DFT results

## Mo2Ru3RhSi2 (space group I4mm)
r2SCAN meta-GGA results
enthalpy of formation: -0.43 eV per atom

## Ag5H4F (space group C2/m), using the Na5H4F cell parameters
HSE06 hybrid DFT results
theoretical bandgap: 0.00 eV

## ordered In0.25Al0.75P0.5As0.5 (space group Amm2)
r2SCAN meta-GGA results
maximum first-shell P–neighbour separation r_max: 2.537 Å

## RbYTe2 (space group P-3m1)
MACE-MPA-0 (machine-learned potential) results
volume per atom: 38.5 Å3/atom

## Ca3MgO4 (space group Pmmm)
HSE06 hybrid DFT results
lattice parameter a: 3.289 Å
b lattice parameter: 4.709 Å
unit-cell parameter c: 6.619 Å
calculated density: 3.378 g/cm3
average nearest-neighbor distance ⟨dNN⟩: 2.288 Å

## Zn4S3Te (space group R3m), -4.5% uniaxial strain along [0001], other dimensions held
DFT (PBEsol) results
lowest zone-centre optic mode frequency (negative when imaginary): 34.30 cm⁻¹

## Cs3SeO4F (space group P-43m)
DFT (PBEsol) results
enthalpy of formation: -1.74 eV per atom

## TaNb2Cr2Mo (space group Cmmm), -2.4% (010) biaxial strain
HSE06 hybrid DFT results
volume per atom: 14.8 Å3/atom